At the PBEsol level, neutral Ta_Cr in Ta2CrFe3 (R-3m, no. 166) (24 atoms per supercell, pure elements as reference) shows a formation enthalpy of 0.61 eV.
According to rev-vdW-DF2, MoOBr4 (P1) (remark: doubtful) has a hole effective mass (harmonic mean over directions) of 0.779 mₑ.
According to HSE06+D3(BJ), a sheet of Hf3V2S10 (C2/m, no. 12) (1 ML) has a magnetic moment per atom of 0.13 Bohr magnetons per atom.
At the MS-B86bl level, the (010) surface of Cu3O2F2 (P21/c) (12.0 Å film) (remark: doubtful: it includes the strain energy of another functional's geometry) shows a surface formation energy of 0.55 J/m².
At the HSE06 level, a (100) film of Rb3NiO2 (t ≈ 9 Å, outermost Rb atoms replaced with K) shows a CBM depth below vacuum of 1.31 eV.
According to HSE06, the (110) facet of CdZnS2 (Pmc2_1, no. 26) (6.8 Å thick film) has an ionization energy of 6.59 eV.
At the r2SCAN+D3(BJ) level, the (010) surface of Hf2NbVN4 (Cm) (6.2 Å film) shows a calculated bandgap energy of 0.00 eV.
At the BEEF-vdW level, Zn substituting for Cu in Cu3SbS4 (P-43m) (1 in 12) (remark: doubtful: it includes the strain energy of another functional's geometry) shows a substitution energy of -0.79 eV.
According to r2SCAN, neutral V_Pt (site 2 of 3) in La2Pt4InSi3 (P-4m2, no. 115) (30-atom supercell) has an electronic density of states near the Fermi level (within about 0.4 eV) of 0.465 states/eV per atom.
At the PET-MAD-S 1.6 (machine-learned potential) level, SrWGaO5 (C2/c, no. 15) (remark: without LO-TO splitting) shows a highest-frequency Γ mode without LO–TO splitting of 793 cm-1.
At the rVV10 level, CaRh2Si2 (I4/mmm, no. 139) shows a formation enthalpy of -0.91 eV atom⁻¹.
At the HSE06 level, Nb_Ge in α-GeTe (1 of 27 replaced) shows a lattice parameter a of 4.171 angstrom, a length of lattice vector c of 11.04 angstrom, an average distance from the dopant site to its 6 nearest neighbors of 2.944 angstrom and a per-atom volume change ΔV/V0 of -0.625 %.
According to HISS, the (11-20) facet of WMoAl2N4 (P3m1, no. 156) (4.5 Å thick film) has a CBM depth below vacuum of 3.05 eV.
According to HSE06, K4InBr2Cl3 (C2/m, no. 12) has a calculated bandgap energy of 4.06 eV.
According to r2SCAN, the (001) facet of BiAsS3 (Pnma, no. 62) (13.0 Å thick film) has an ionization energy of 5.69 eV.
At the PBEsol level, the (001) facet of CrCo4 (I4/m, no. 87) (3.4 Å thick film) (remark: doubtful: the cells may be in different spin or electronic states, so their differences needn't come from the stated change) shows a magnetic moment per atom of 2.14 Bohr magnetons per atom.
At the r2SCAN level, Ti2CoIrGe2 (Pmc2_1, no. 26) shows a calculated bandgap energy of 0.00 eV.
At the PBEsol+DMFT level, Ga_Si in WTi2C2Si (P6_3/mmc, no. 194) (1 of 8 replaced) shows a largest screened d-shell local moment in the paramagnetic phase of 0.088 μB and a max. instantaneous d moment of 1.562 μB.
According to PBEsol, Bi_W in orthorhombic WP2 (1 of 12 replaced) has a substitution energy of 5.29 eV.
According to HSE06, Cr2Ga2Se5S (Cm, no. 8) has a max. atomic spin moment ms of 3.152 μB.
At the r2SCAN+SOC level, Hf4NbMoC2N4 (P1, no. 1) (remark: doubtful: it includes the strain energy of another functional's geometry) shows an alloy formation enthalpy from the Amm2 parent compounds Hf4NbMoN6 and Hf4NbMoC6 of -9.388 meV atom⁻¹.
According to LDA, a (101) film of Ti2Ni (≈14-Å-thick layer, film plane {310} in the underlying cubic frame) has an electronic density of states near the Fermi level (within about 0.2 eV) of 0.973 states/eV per atom.
At the r2SCAN level, neutral H_i in Ca2Pt7CuP3 (I-4m2, no. 119) (26-atom supercell) shows a displacement d_max of the most displaced host atom of 0.194 angstrom.
According to PBEsol, neutral S_Hg (site 2 of 2) in Hg2SiS4 (I-4, no. 82) (35 atoms per supercell, pure elements as reference) has a formation enthalpy of 1.84 eV.
According to GAM, neutral H_i in ZrTi2N3 (P-3m1, no. 164) (48-atom supercell) has an electronic density of states near the Fermi level (within about 0.4 eV) of 0.405 states/eV per atom.
At the HSE12 level, the (100) facet of AgPb2ClBr4 (C2/m, no. 12) (17.8 Å thick film) shows an ionization energy of 7.33 eV.
According to HSE06, Cs2YbBr3Cl (Immm) (remark: 4f levels left out) has a calculated bandgap energy of 5.68 eV.
At the r2SCAN level, Pb4CdS2Te3 (Cm, no. 8) shows a CBM effective mass of 0.26 mₑ.
At the PBEsol level, the (10-11) facet of hexagonal Gd2O2S (8.9 Å thick film) shows a magnetic moment per atom of 2.80 Bohr magnetons per atom.
According to PBEsol, HfCo2B2 (I4/mmm, no. 139) has an electronic density of states near the Fermi level (within about 0.4 eV) of 0.465 states/eV per atom.
At the r2SCAN+D3(BJ)-ATM level, the (110) surface of MgScZrIr (F-43m) (18.8 Å film) (remark: doubtful: the cells may differ in a second way, such as a distortion that only some of them made, so their differences needn't come from the stated change) shows a surface formation energy of 1.20 J/m².
At the HISS level, the (110) facet of Fr2Ni3S4 (Fmmm, no. 69) (5.1 Å thick film) shows a max. atomic spin moment ms of 0.843 μB.